Computed values

Compound  Space group  Case  Method  Lattice thermal conductivity along c at 300 K by the Boltzmann equation in HSE06 [W/(m K)]  lab value
rhombohedral HfBa₄O₆  R3̄c, No. 167  temperature: 300  DFT-HSE06  2.57  -
orthorhombic AlMg₂AgS₄  Pmn2₁, No. 31  temperature: 300  DFT-HSE06  3.11  -
orthorhombic Mg₂GeO₄  Imma, No. 74  temperature: 300  DFT-HSE06  17.38  -
monoclinic YS₂  P2₁/c, No. 14  temperature: 300  DFT-HSE06  2.82  -
tetragonal InHg₂CuS₄  I4̄, No. 82  temperature: 300  DFT-HSE06  1.64  -
chalcopyrite MgGeAs₂  -  temperature: 300  DFT-HSE06  17.16  -
orthorhombic ordered Ga₀.₅Al₀.₅As₀.₅P₀.₅  I2₁2₁2₁, No. 24  temperature: 300  DFT-HSE06  29.78  -
NaMgSb  P4/nmm  temperature: 300  DFT-HSE06  1.51  -
monoclinic WLu₂O₆  P2/c, No. 13  temperature: 300  DFT-HSE06  4.34  -
Ca4Al2Si2O11  Cc  temperature: 300  DFT-HSE06  2.07  -
monoclinic In₂CuAgTe₂Se₂  C2, No. 5  temperature: 300  DFT-HSE06  2.56  -
modified spinel Mg₂SiO₄  -  temperature: 300  DFT-HSE06  15.72  Mg2SiO4 (forsterite, Pnma): thermal conductivity = 3.3 W/(m K) (ceramic)